Simulation summary

Formula, System, Functional, Remark, "⟨ICOHP⟩ of H–Si bonds, added H bound to 1 Si [eV]", "ICOBI bond index of the H–Si bonds, averaged over added H with Si coordination number 1"
clean p(2×2)-reconstructed Si(100) surface with asymmetric (buckled) dimers after uptake of 10.2 H atoms/nm², 1.18 nm² cell, r2SCAN+rVV10, "a rebuilt layer, which a real surface needn't reach; from a provisional projection", -6.08, 0.94